Simulation summary

compound, symmetry, case, theory, remark, result
MoW2TaS8, P3m1, +3% [1-100] uniaxial strain, GFN1-xTB (tight binding), doubtful: it relaxed to a cell whose proportions differ from the given one's by over 8%, density of states within about 0.4 eV of the Fermi energy 0.242 states/eV per atom; E_strain 7.464 meV/atom; uniaxial stress (tension positive) 4.510 GPa
Ti3Zr2N5, C2/m, +1.2% [001] uniaxial strain, PBE, -, density of states within about 0.2 eV of the Fermi energy 0.424 states/eV per atom; E_strain 1.601 meV/atom; uniaxial stress (tension positive) 4.109 GPa